First-principles data

| compound | space group | method | remark | result |
|---|---|---|---|---|
| Ca2SiO4(010) (Pnma)/CuBSe2(101) (I-42d) interface | - | r2SCAN+rVV10 | - | work of separation 1.33 J/m²; shortest distance across 1.38 Å; interface dipole -3.20 eV |
| YCuSn | P63mc | r2SCAN+rVV10 | - | shear modulus 60 GPa; Young's modulus 146 GPa |
| YGe3(001) (Cmcm)/NaBr(100) (Fm-3m) interface | - | r2SCAN+rVV10 | this method failed a lab check: work of separation | work of separation 0.411 J/m² |
| I41/amd YVO4(100) on P63/mmc GaS(0001) | - | r2SCAN+rVV10 with HSE06 band edges | - | valence offset (film less substrate) -2.51 eV; conduction offset (film less substrate) -0.337 eV |
| LiI(111) (Fm-3m) on top of CaAgAs(10-10) (P-62m) | - | r2SCAN+rVV10 with HSE06 band edges | - | valence offset (film less substrate) -3.20 eV |
| Fm-3m KF(100) on P-4m2 AlGaAs2(001) [zincblende (100)] | - | r2SCAN+rVV10 | - | work of separation 0.422 J/m²; shortest distance across 1.93 Å; interface dipole -1.54 eV |
| In(101) (I4/mmm)/BAs(111)B (F-43m) contact | - | r2SCAN+rVV10 with HSE06 band edges | this method failed a lab check: a barrier's change between two metals on one substrate | electron barrier 1.53 eV; hole barrier 0.229 eV |
| IrO2(101) (P42/mnm)/LaAlO3(0001) (R-3c) contact, fit 4 | - | r2SCAN+rVV10 with HSE06 band edges | this method failed a lab check: a barrier's change between two metals on one substrate | electron barrier 1.36 eV; hole barrier 3.88 eV |
| LiTaO3(11-20) (R3c)/LiNbO3(11-20) (R3c) interface | - | r2SCAN+rVV10 | - | work of separation 3.11 J/m²; shortest distance across 2.01 Å; interface dipole 0.0337 eV |
| Fm-3m LaBi(100) on Fm-3m Li3Sb(100), fit 3 | - | r2SCAN+rVV10 | - | shortest distance across 2.69 Å; interface dipole 1.12 eV |
| anti-CdI2-structured Nb2C(0001)/Mo(110) interface | - | r2SCAN+rVV10 | - | work of separation 5.32 J/m²; work of adhesion (at most twice the metal's surface energy) 5.32 J/m²; contact angle 54.7 degrees; spacing 2.41 Å |
| P-43m Cu3NbSe4(100) on P-43m Cu3TaSe4(100) | - | r2SCAN+rVV10 | - | shortest distance across 2.43 Å |
| Sb(01-15) (R-3m)/SrS(100) (Fm-3m) contact | - | r2SCAN+rVV10 with HSE06 band edges | this method failed a lab check: a barrier's change between two metals on one substrate | electron barrier 2.08 eV; hole barrier 1.34 eV |
| Tl(0001) contact to monolayer WSe2 | - | r2SCAN+rVV10 | - | unrelaxed work of separation 0.428 J/m²; spacing 3.27 Å; work function of the contact 3.56 eV; change of vacuum level on adding the sheet 0.339 eV |
| Ag(111) (Fm-3m)/ScB12(111) (Fm-3m) interface | - | r2SCAN+rVV10 | - | shortest distance across 2.24 Å |
| P63mc AlN(10-10) on P41212 TeO2(101) | - | r2SCAN+rVV10 | - | work of separation 2.24 J/m²; shortest distance across 1.74 Å; interface dipole 0.0580 eV |